Simulation summary

methylated a-SiO2 representing SiOCH, with surface densities of 2.8 nm⁻² for Si-CH3 and 1.4 nm⁻² for OH, reaction O-H* + Ru(tmm)(CO)3 → O-Ru(CO)3(tmm·H)* (Ru(tmm)(CO)3 = tricarbonyl(trimethylenemethane)ruthenium) at a full inhibitor layer of (dimethylamino)dimethyl(3,3,3-trifluoropropyl)silane (bound by SiMe2(C2H4CF3)(NMe2) + H* → SiC5H10F3* + C2H7N; 0.7 per nm²), surface cell area 1.45 nm² | rev-vdW-DF2//r2SCAN+rVV10 (remark: not checked against measurements; an unconfirmed saddle; one patch of a glass that a learned potential made; the slab may have a lower form) | ETS − E(separated reactants) 1.59 eV | activation energy from the adsorbed state 2.12 eV | transition-state energy difference between the inhibited and uninhibited surfaces (inhibited − uninhibited, each at its best site) 1.12 eV